First-principles data

[MACE-MPA-0 (machine-learned potential)] Ti4InAg5Al6 [Fmmm]: shear modulus (Hill average) = 55.27 GPa, Young's modulus (Hill average) = 140.6 GPa, highest zone-centre vibration of the computed cell = 310.0 cm⁻¹, energy of mixing from Ti2Ag3Al3 and Ti2In3Al3 in the Pmmm structure = -28.9 meV/atom, Poisson's ratio (Hill average) = 0.272, longitudinal speed of sound in a polycrystal = 5.304 km/s
[HISS] PtCuAl, slab model of the (110) surface, thickness ~8 Å, Ag replacing the outermost Cu atoms: work function = 4.2 eV
[HSE06] Cs2AgAuF6 [I4/mmm, No. 139]: lattice constant a = 6.438 Å, lattice constant c = 9.874 Å, density = 5.556 g/cm³
[PBEsol] Mg4Zn3O7 [R3m, No. 160], N_{O} center (site 5 of 7), N doping level: 4.76%: net spin moment of the cell = 1 μB, largest spin moment on one atom = 0.319 μB
[HSE06] NiZnAs [F-43m, No. 216]: density of states within about 0.4 eV of the Fermi level = 0.338 states/eV per atom
[PET-MAD-S 1.6 (machine-learned potential)] La2IrPd [P21/m]: volume = 24 Å³ per atom
[PBEsol] Cd2HgSSe2 [P3m1, No. 156], Te_{Se} center (next to 1 Cd and 3 Hg), 1 of 8 replaced: substitution energy = 0.3 eV
[HSE06] KZnSb [P-6m2, No. 187], (11-20) surface plane, 11.2 Å slab: computed band gap = 1.2 eV
[SCAN] Fr2MgS2 [Ibam, No. 72]: computed band gap = 2.7 eV
[PBEsol] tetragonal MoGe2: density of states within about 0.2 eV of the Fermi level = 0.234 states/eV per atom, mean Fermi velocity = 3.989 10⁵ m/s
[r²SCAN+SOC] La4RuCuAu2 [Pmm2, No. 25]: density of states within about 0.4 eV of the Fermi level = 0.741 states/eV per atom, energy of mixing from La4RuCu3 and La4RuAu3 in the Pmm2 structure = -0.357 meV/atom
[PBEsol] NbOsSb [F-43m], neutral Os interstitial, 24-atom cell (remark: doubtful: the moment doesn't fit the electron count, so bands are partly filled on this k-mesh): net spin moment of the cell = 1.778 μB, largest spin moment on one atom = 0.188 μB
[HSE06] ZrCrB [P4/nmm, No. 129], (001) surface plane, 20.1 Å slab: density of states within about 0.2 eV of the Fermi level = 0.436 states/eV per atom
[r²SCAN] MnPt9Sn2 [P4/mmm, No. 123], V_{Pt}[0] center (site 1 of 4), 24-atom simulation cell: density of states within about 0.4 eV of the Fermi level = 0.629 states/eV per atom, spin polarisation near the Fermi level = 14.66 %, net spin moment of the cell = 9.819 μB, largest spin moment on one atom = 4.233 μB
[r²SCAN+rVV10] Ca2PtO4 [Pbam, No. 55], (100) surface plane, 8.6 Å slab: electron affinity = 3.9 eV
[r²SCAN] KNaNb2O6 [Pm, No. 6], Cl_{O} center (site 1 of 6), 1 of 24 replaced (remark: doubtful): substitution energy = 2.3 eV